ωB97M-V//ωB97X-D3(BJ) run on gas-phase dissociation Ni(CO)(CNMe)⁺ → Ni(CO)⁺ + CNMe, CNMe: methyl isocyanide (remark: not checked against measurements; unsure, as CCSD(T) disagrees; the double hybrid and the other functionals disagree) finished: dissociation energy (T = 0 K) = 2.89 eV
optB88-vdW//rev-vdW-DF2 run on ZrCpCl2 adsorbed on Si-terminated ZrSi2(021) (axes c < a < b) (remark: the same calculation in rev-vdW-DF2 missed its lab check) finished: formation energy ΔE_f with respect to solid zirconium and gaseous CH4, HCl and H2 = -0.70 eV
r2SCAN meta-GGA run on titanium monoarsenide (P63/mmc, No. 194), relaxed using the r2SCAN functional finished: Sharvin conductance per unit area through the (0001) plane = 0.254 ×10¹⁵ S/m², Sharvin conductance per unit area through the (10-10) plane = 0.334 ×10¹⁵ S/m², Sharvin conductance per unit area through the (11-20) plane = 0.343 ×10¹⁵ S/m², Sharvin conductance per unit area through the (10-11) plane = 0.331 ×10¹⁵ S/m²
HISS run on self-trapped holes (a peroxide at charge +2) in amorphous Ga2O3, on atoms within a few Å of an O site at the top of the valence band, originally bonded to Ga at 1.84 Å, Ga at 1.90 Å (remark: a learned potential made the glass; not checked against measurements, and a related check on crystals missed; a single hole may be bound too weakly; one site in one model; includes a lasting rearrangement of the glass) finished: effective U parameter (correlation energy) = 0.15 eV
r2SCAN + Landauer transport run on Mg at the Σ3 (112)[1-10] symmetric tilt grain boundary in fcc Cu, substituting for Cu, 6.39 solute atoms per nm² (remark: this method missed its lab check on pure metals' clean boundaries; the solute changed the boundary's structure; may not be converged) finished: segregation-induced change in GB specific resistance = 0.051 fΩ m², ASR (area-specific resistance) = 0.156 fΩ m², mean electron reflectivity = 15.0 %, Landauer conductance per unit cross-sectional area = 0.9588 ×10¹⁵ S/m²
r2SCAN meta-GGA run on 4H-SiC (P63mc), O on C's site next to interstitial O, 4H polytype, charge 0, C1 but nearly Cs symmetry, local vibrational mode: the 3rd highest of 3, mostly of atoms other than the defect's O and O, in a phonon gap (remark: its lab check passed, but had no case like this) finished: harmonic isotopic frequency shift on replacing ¹⁶O with ¹⁸O at both O sites of the defect = -0.7 1/cm
transition-state theory on r2SCAN+rVV10 run on hydrogenated amorphous silicon carbide (SiC:H) with 42% H (modelled as Si40C44H60), reaction Si-C + H2 → Si-H + H-C of one molecule with one Si-C bond, at one 1.88 Å bond picked as typical, with the attacked Si bonded to 4 C, and the leaving C to 2 H and 2 Si at angles of 107°, 108° and 111° to the bond (remark: not checked against measurements; the glass is a bond-switching model; other bonds change too; may be several orders of magnitude too high; no tunnelling or back reaction) finished: log10 of the reaction rate constant k in s⁻¹ at 25 °C, starting from the molecular precursor state beside the bond = -38.1, common logarithm of the rate per bond in s⁻¹ at sorption equilibrium with 1 bar of gas at 25 °C = -40.5
r2SCAN meta-GGA run on RhSi (Pnma), Si vacancy (remark: this method missed its lab check on diffusion in compounds) finished: E_m (∥ a) = 1.67 eV, Q_a (E_f + E_m), stoichiometric crystal at 300 °C = 3.83 eV, migration energy E_m (∥ b) = 0.89 eV, b-axis diffusion activation energy, E_f + E_m, stoichiometric crystal at 300 °C = 3.05 eV, migration energy along the c axis = 1.67 eV, activation energy for diffusion along c (formation + migration), stoichiometric crystal at 300 °C = 3.83 eV
r2SCAN + T-matrix and Boltzmann transport run on carbon (Fd-3m, No. 227), Mg on a lattice site (Mg_C), charge state +1, 3 unpaired electrons, free-carrier scattering neglected, defect concentration 1 × 10²⁰ cm⁻³ (remark: this method missed its lab check on dopants that give free carriers; leaves out scattering by the defect's spin or reorientation) finished: lattice thermal conductivity reduction at 300 K = 73 %, extra thermal resistivity at T = 300 K = 1.2 m K/kW
rev-vdW-DF2 on r2SCAN+rVV10 geometries run on Ru adatom on a free-standing 1H-MoTe2 monolayer containing a single top-layer Te vacancy (remark: the same calculation in r2SCAN+rVV10 missed its lab check) finished: maximum binding energy over all sites, relative to the free atom (positive = bound) = 6.09 eV, energy at the top of the pass-through barrier, relative to the atom far from the sheet = -3.02 eV, ΔE_min (ref. adatom on pristine sheet) = -3.07 eV, transition-state energy for passing through the sheet, relative to an adatom on the pristine sheet = -0.01 eV
PBEsol ΔSCF on r2SCAN+rVV10 geometries run on bare TiO2 anatase (101) surface, surface Ti atom (bonded to 5 O, and to O of the adsorbate; 0.6 Å below the adsorbate-free surface's top heavy atom) beside intact adsorbed MoO2Cl2, coverage 0.86 × 10¹⁴ cm⁻² (remark: its lab check passed, but had no case like this; partly dissociated, with a bond stretched by over 18%; its calibration, in a metal, may not carry over; less sure for a transition metal in a compound) finished: E_B(Ti 2p3/2) (adsorbate-free surface E_vac = 0, calibrated to one experimental line) = 463.02 eV
GGA-PBEsol run on anatase polymorph of TiO2 with 1 O-site vacancy and substitution of 1 Ti by Mg per 8 formula units, minimum-energy configuration among those tried, stress σ = 0, SG Cm, ideal anatase axes a ≤ b (remark: the same calculation in PBEsol on the r2SCAN+rVV10 structure missed its lab check; the anatase cell is probably only metastable) finished: optical dielectric constant ε_opt (E ∥ a) = 5.90, relative permittivity at optical frequencies for E ∥ b = 5.21, optical permittivity ε_∞ along c = 5.47
HSE06 hybrid DFT run on β-Si3N4 (P63/m), C on N's site, charge 0, spin 1/2, on the N site with 3 Si at a mean 1.73 Å, about C3h symmetry, nucleus: Si with 4 N at 1.73 Å, 4.32 Å from the atom with the most spin, mean of 6 alike finished: net spin within the atom's Voronoi cell = 0.001 electrons
r2SCAN+rVV10 run on slab model of the tetragonal Hf0.5Zr0.5O2 (112) surface (P42/nmc, free-standing, 7 cation layers), indexed with a = 3.6 Å, b = 3.6 Å, c = 5.2 Å, alternating Hf/Zr layers, no adsorbates (remark: not checked against measurements; the film left that phase as it relaxed, and what it became depends on the search) finished: mean metal–ligand bond distance ⟨d⟩ in metal layer 1 numbered from the surface and averaged over the two faces = 2.072 Å, mean metal–ligand bond distance ⟨d⟩ in metal layer 2 numbered from the surface and averaged over the two faces = 2.088 Å, mean metal–ligand bond distance ⟨d⟩ in metal layer 3 numbered from the surface and averaged over the two faces = 2.133 Å, mean metal–ligand bond distance ⟨d⟩ in metal layer 4 numbered from the surface and averaged over the two faces = 2.127 Å
transition-state theory on rev-vdW-DF2//r2SCAN+rVV10 run on clean TiN(100), reaction [C6H6N]* + Mo(PhEt)2 → [C6H6N]Mo(PhEt)* + PhEt (Mo(PhEt)2 = bis(ethylbenzene)molybdenum) at a full inhibitor layer of aniline (bound by aniline → C6H6N* + ½ H2; 4.5 per nm²), 1.78 nm² supercell, gas pressure 10 Pa (remark: not checked against measurements; a structure isn't fully relaxed; from a constrained structure, not a true saddle; the final products' energy is unknown; with estimated vibrations) finished: log10 of the site-normalized net reaction rate in s⁻¹ at 150 °C, with competing channels neglected = -70.1, log10 of the site-normalized net reaction rate in s⁻¹ at 250 °C, with competing channels neglected = -57.1, log10 of the site-normalized net reaction rate in s⁻¹ at 350 °C, with competing channels neglected = -48.2
PBEsol ΔSCF on r2SCAN+rVV10 geometries run on low-cristobalite SiO2 (101) facet terminated by single silanols at 4.9/nm², C atom (in a molecule with no bond to the surface; bonded to 2 H, O and C) of intact adsorbed BuOH, coverage 0.61 × 10¹⁴ cm⁻² (remark: its lab check passed, but had no case like this) finished: E_B(C 1s) (adsorbate-free surface E_vac = 0, calibrated to one experimental line) = 292.24 eV
ωB97X-D3(BJ) run on gaseous ZrCp2Me2, name: bis(cyclopentadienyl)dimethylzirconium finished: minimum Zr–C distance between central atom and ligand = 2.262 Å, longest Zr(center)–C(ligand) distance = 2.527 Å, C–Zr–C valence angle = 98 °, θ(C-Zr-Cp) = 105 °, angle between the Zr–Cp centroid vectors = 133 °
HSE06 on r2SCAN+rVV10 geometries run on polar orthorhombic (Pca21) HfO2 with Ce on 6.25% of the cation sites, (001) film at -3% biaxial strain, one quasi-random Hf30Ce2O64 cell, uniform polarization reversal through the tetragonal structure (remark: not checked against measurements) finished: polarization reversal barrier = 66.7 meV per formula unit
r2SCAN+rVV10 run on clean Ru(0001) surface, reaction Ru(tmm)(CO)3 → Ru(tmm)(CO)2* + CO* (Ru(tmm)(CO)3 = tricarbonyl(trimethylenemethane)ruthenium) at a full inhibitor layer of acetylacetone (enol) (bound by Hacac → C5H7O2* + ½ H2; 2.5 per nm²), surface cell area 1.57 nm² (remark: the inhibitors move aside, over an unknown barrier) finished: transition-state Bader charge of the reacting C atom = 0.63 e
PBEsol ΔSCF on r2SCAN+rVV10 geometries run on Si(100)-(2×1) with two H atoms per dimer, one at each end, Si atom (in H2ISi; bonded to 2 H and I, and to Si of the surface) of the adsorbed product of the step Si-H* + SiH2I2 → Si-SiH2I* + HI, coverage 0.85 × 10¹⁴ cm⁻² (remark: its lab check passed, but had no case like this; the product may have lower forms) finished: E_B(Si 2p3/2) (adsorbate-free surface E_vac = 0, calibrated to one experimental line) = 105.34 eV, ΔBE(Si 2p3/2) vs. the substrate peak = 1.35 eV
PBE0-D3(BJ)//ωB97X-D3(BJ) run on gas-phase dissociative electron attachment e⁻ + HfCl4(SMe2) → HfCl3(SMe2) + Cl⁻ (remark: not checked against measurements) finished: thermochemical threshold at 0 K = 1.54 eV
HSE06 on r2SCAN geometries run on amorphous indium gallium zinc oxide with an atomic ratio of In:Ga:Zn = 1:2:1, O atom (bonded to 2 Ga; 3.09 Å from the defect) at an O vacancy (charge 0; the missing O was bonded to 3 Ga; nearest metals Ga at 1.6 Å, Ga at 1.6 Å, Ga at 2.4 Å, Ga at 3.2 Å and Zn at 3.4 Å) (remark: such values missed their lab check; a learned potential made the glass) finished: C_Q (e²qQ/h) of ¹⁷O = -5.83 MHz
harmonic transition-state theory on optB88-vdW//rev-vdW-DF2 run on decomposition of adsorbed SiH3OC(CH3)(CHC(CH3)(O)) to adsorbed acetylacetonate and adsorbed SiH3 on the ruthenium/silicon-terminated (110) face of RuSi in the CsCl structure, acac: acetylacetonate (remark: the same calculation in rev-vdW-DF2 missed its lab check on barriers; a lower, chelated state may have been missed; it probably has a faster way to split) finished: decadic logarithm of the forward rate coefficient in s⁻¹ at 200 °C = 3.8, decadic logarithm of the forward rate coefficient in s⁻¹ at 300 °C = 5.4, decadic logarithm of the forward rate coefficient in s⁻¹ at 400 °C = 6.6
RPBE on rescaled r2SCAN geometries run on TaP (I41md), free-standing 1.14 nm thick (001) film, 8 atomic layers, unlike faces with the top one Ta-terminated (remark: this method missed its lab check on elements' work functions) finished: average work function of the top and bottom surfaces = 4.58 eV
PBEsol on r2SCAN geometries run on RuAl (Pm-3m), dissolved Au, rich limits set by the pure elements or spontaneous vacancies, ignoring other compounds (remark: the same calculation in r2SCAN missed its lab check; this route is in doubt) finished: Q (V_Ru mechanism, equilibrium, Ru-rich, from the most stable site) = 4.13 eV, activation energy for Al-vacancy-mediated diffusion at equilibrium under Ru-rich conditions, referenced to the most stable site = 7.30 eV, activation energy for Ru-vacancy-mediated diffusion at equilibrium under Al-rich conditions, referenced to the most stable site = 2.87 eV, Q (V_Al mechanism, equilibrium, Al-rich, from the most stable site) = 11.06 eV
r2SCAN with half a core hole run on amorphous indium gallium zinc oxide with an atomic ratio of In:Ga:Zn = 2:2:1, O atom (neighbours Ga at 1.84 Å (which has 4 O), In at 2.20 Å (6 O), In at 2.32 Å (6 O), In at 2.40 Å (5 O)), pristine, quenched model 3, 1 eV broadening, energies calibrated against the measured ZnO peak (remark: such values missed their lab check; a learned potential made the glass) finished: oxygen K-edge photoabsorption onset (defined by σ reaching 0.25 Mb) = 531.62 eV, intensity-weighted mean energy of the O K-edge absorption (528–548 eV) = 538.44 eV, E_peak (O K-edge XAS, peak 1 of 3) = 533.3 eV, energy of the 2nd of 3 peaks in the O K-edge XANES = 538.2 eV, O K-edge XANES peak position (peak 3 of 3) = 544.6 eV
r2SCAN+rVV10 run on clean Mo(110) surface, benzenethiol adsorbed, surface cell area 1.12 nm² finished: non-dissociative adsorption energy (negative if bound) = -3.80 eV
r2SCAN+rVV10//rev-vdW-DF2 run on reaction CH3N(C)CH2CN(CH2)CH3* + O* → CH3N(C)CH2CN(CH)CH3* + OH* on the Ni(111) surface (remark: not checked against measurements) finished: reaction energy for separately adsorbed reactants and products = -0.02 eV
ωB97X-D3(BJ) run on gaseous Ag(CNMe)⁻, singlet, in loosely held pieces, anion of: (methyl isocyanide)silver finished: zero point energy (ZPE) = 1.243 eV, lowest harmonic vibrational wavenumber = 37 1/cm, ω_max (harmonic) = 3196 1/cm
r2SCAN-D4/SMD//B3LYP-D4 run on HF-mediated Si–N bond breaking with H3O⁺ participation in the Si(NH2)(OH)2-NHSiH3 cluster model of SiN_x in aqueous media, microsolvated by 3 additional H2O, c(preassociated etchant) = 1 mol/L, associative path (remark: this method missed its lab check; the change with temperature is unreliable; probably overstates the barrier, as another protonated group would leave first; rough, as its top isn't a saddle; ωB97M-V's Si-N barriers are far below those from measured etch rates) finished: log10 of the pseudo-first-order Eyring rate constant per bond in s⁻¹ at 80 °C and 1 mol/L preassociated etchant = 10.2
r2SCAN+rVV10 run on 2-atom cobalt nucleus on the clean TiC(100) surface, minimum-energy configuration found, non-reacted with the surface (remark: this method missed its lab check) finished: energy gain per atom on clustering of isolated adatoms (positive if clustering is favourable) = 0.44 eV, reaction energy for cluster(N) → cluster(N−1) + isolated adatom, all adsorbed = 0.88 eV, mean adsorption energy per atom relative to free atoms (positive = exothermic) = 3.40 eV
BEEF-vdW on rev-vdW-DF2 geometries run on bare Ta(110) surface, ordered monolayer of the phosphonic acid C12H27O3P (R-PO(OH)2 → RPO3H* + ½ H2, R = dodecyl), 5.21 molecules/nm², 2 per cell (remark: this kind of calculation missed its lab check; such changes were mostly too negative) finished: change in work function after coating (Δφ) = -2.66 eV